Within r2SCAN+rVV10, matlockite-type calcium hydride bromide is found to have an E_f of -1.55 eV/atom.

Within r2SCAN+rVV10, Ti2C (dititanium carbide) (space group R-3m) is found to have an E_f of -0.75 eV/atom.

Within rev-vdW-DF2, CCl4 (carbon tetrachloride) (space group I-43m) is found to have an E_f of -0.27 eV/atom.

Within r²SCAN, Ho2Ag3Cd2Al (space group R-3m) is found to have an E_f of -0.30 eV/atom.

Within r²SCAN, ScMgRhPt (space group F-43m) is found to have an E_f of -1.01 eV/atom.

Mg2Ti4C3O3 (space group C2/m) was studied in r²SCAN, where its E_f equals -1.98 eV/atom.

NaAlSeS (space group C2/c) was studied in r²SCAN, where its E_f equals -1.32 eV/atom.

Within r²SCAN, LiAl(TeO3)2 (space group P3m1) is found to have an E_f of -1.82 eV/atom.

Within GGA-PBEsol, ordered Mg0.5Zn0.5Pd (space group P4/mmm) is found to have an E_f of -0.66 eV/atom.

Nd2TiO3S2 (space group Immm) was studied in r²SCAN, where its E_f equals -2.92 eV/atom.

Within r2SCAN+rVV10, ScTeCl (space group Pmmn) is found to have an E_f of -1.87 eV/atom.

PdAsS (space group Pmn21) was studied in r²SCAN, where its E_f equals -0.38 eV/atom.